crystal	space group	functional	volume [Å³/atom]
orthorhombic Au1 Br1 S2	C2221	vdW-DF3-opt2	26.0